WMo2TaO8 [P2/m]
functional: HSE
average DOS within approximately ±0.4 eV of the Fermi level: 0.253 states/eV per atom

SrCa7Ni4 [P1], (100) biaxial strain, ε = +4.5%
functional: GGA-PBEsol
average DOS within approximately ±0.4 eV of the Fermi level: 0.847 states/eV per atom
energy relative to the unstrained structure: 14.63 meV per atom
average in-plane normal stress (+ tensile, − compressive): 1.607 GPa